transition-state theory on optB88-vdW//r2SCAN+rVV10 (no better than guessing on published processes) gives the initial uptake of HfCl4 with no inhibitor on clean Cu(111) vs. amorphous Al2O3 with 7.2 OH/nm² (precursor at 10 Pa) (remark: r2SCAN+rVV10 missed its lab check on sticking probabilities; first steps on ideal surfaces, not a film's selectivity; one patch of a glass that a learned potential made; the limits are for a further step that takes 1 s or no time; the slab has a lower form; this approach missed its lab check on selectivity; uptake on Al2O3 may be too high) a lower limit of log10 of the uptake rate on Cu(111) over that on Al2O3 (150 °C) of -8.1, a lower limit of log10 of the uptake rate on Cu(111) over that on Al2O3 (250 °C) of -9.6, a lower limit of log10 of the uptake rate on Cu(111) over that on Al2O3 (350 °C) of -10.6, a upper limit of log10 of the uptake rate on Cu(111) over that on Al2O3 (150 °C) of 0.0, a upper limit of log10 of the uptake rate on Cu(111) over that on Al2O3 (250 °C) of 0.0 and a upper limit of log10 of the uptake rate on Cu(111) over that on Al2O3 (350 °C) of 0.0.